Calculated properties

1. Ir1 O2 in P4_2/mnm: RPBE//rev-vdW-DF2 (remark: not checked against measurements) harmonic free energy of formation at 200 °C (from solid Ir and O2 gas at 1 bar) -0.268 eV/atom, harmonic free energy of formation at 300 °C (from solid Ir and O2 gas at 1 bar) -0.203 eV/atom, harmonic free energy of formation at 400 °C (from solid Ir and O2 gas at 1 bar) -0.138 eV/atom
2. C15 ZrZn2: rev-vdW-DF2 (remark: not checked against measurements) harmonic free energy of formation at 200 °C -0.276 eV/atom, harmonic free energy of formation at 300 °C -0.270 eV/atom, harmonic free energy of formation at 400 °C -0.264 eV/atom